DFT results

When NbPbO3 (Pm-3m) is calculated with PBEsol+DMFT, the largest lasting moment of a d shell in the paramagnet is 0.179 μB, the largest instantaneous moment of a d shell is 1.489 μB and the mass enhancement of the quasiparticles is 1.187.